We ran r2SCAN+rVV10 on Cs₃BSb₂ (space group P2₁/c, monoclinic) and found that its net moment is 0.00 μB per atom. We ran r²SCAN on AlP3 (space group Im-3) and found that its volume is 18.2 Å³ per atom. When the Na-Au-Bi compound Na₂AuBi (space group Cmcm, orthorhombic) (temperature: 600) is calculated with a constant relaxation time in r2SCAN with spin-orbit coupling, the Seebeck coefficient without doping at 600 K is 6 μV/K. We ran r²SCAN on CdZnS2 (space group I-42d) (no spin) and found that its density is 4.51 g/cm³ and its cohesive energy is 3.00 eV/atom. We ran r²SCAN on Cd₃Be(SCN)₈ (space group P1, triclinic) and found that its net moment is 0.00 μB per atom. We ran r²SCAN on BiGeTe (space group P4/nmm, tetragonal) and found that its volume is 29.6 Å³ per atom. We ran r2SCAN+rVV10 on barium lead sulfide (Ba₃Pb₅S₈) (space group P1, triclinic) and found that its mean electron mass is 0.43 electron masses. We ran r²SCAN on potassium nitride (KN₃) (space group R-3m, rhombohedral) and found that its density is 2.02 g/cm³, its energy above competing phases is 59 meV/atom and its cohesive energy is 3.94 eV/atom. In the lab, KN3 (I4/mcm) shows a density of 2.04 g/cm³ (293 K).